Zn2SeTe [P3m1], biaxially strained by -0.75% in the (11-20) plane by LDA => E(ε) − E(0) 0.976 meV/atom, mean in-plane stress (negative in compression) -0.849 GPa
SrLa2SnO6 [R32] by PW91 (remark: doubtful: it includes the strain energy of another functional's geometry) => formation energy -2.6 eV per atom
MnFe2Co [P-6m2] by MEAM (force field) => bulk elastic modulus 177 GPa
elpasolite Cs2NaLaCl6 [Fm-3m] by PBEsol (remark: doubtful) => hole effective mass m_h* harmonically averaged over directions 2.060 m₀